MgV4C4 (I4/m) by PBEsol → calculated band-gap energy 0.00 eV